DFT results

- orthorhombic V12Rh3Ga (Pmmm): r2SCAN meta-GGA B0 221 GPa
- hexagonal Ti3MnRh2Ga3 (P-62m): r2SCAN meta-GGA B0 172 GPa
- hexagonal Sc2Ni3Al (P63/mmc): r2SCAN meta-GGA B0 137 GPa
- rhombohedral CaLaMg2Au4 (R-3m): r2SCAN meta-GGA B0 60 GPa
- hexagonal Mn3Cu4Ge2 (P-62m): r2SCAN meta-GGA B0 117 GPa
- ScNiGe (Pnma): r2SCAN meta-GGA B0 133 GPa
- TaMnPt6 (P4/mmm): r2SCAN meta-GGA B0 254 GPa
- rhombohedral MgCr4S8 (R3m): r2SCAN meta-GGA B0 61 GPa
- CsTm(SeO3)Cl2 (P21/c): r2SCAN meta-GGA B0 27 GPa
- monoclinic CdGa2Te2Se2 (C2): r2SCAN+rVV10 B0 37 GPa
- LaPd5Sb (R-3): r2SCAN meta-GGA B0 132 GPa
- Ta2NiS4 (P-3m1): r2SCAN+rVV10 B0 75 GPa
- monoclinic Rb3K2TlBr6 (C2/m): r2SCAN+rVV10 B0 17 GPa
- tetragonal Ni6GaSi (P4/mmm): r2SCAN meta-GGA B0 220 GPa
- rhombohedral Ba2Ag6ZnGa (R-3m): r2SCAN meta-GGA B0 54 GPa
- monoclinic Sr2AuZn (P21/m): r2SCAN meta-GGA B0 33 GPa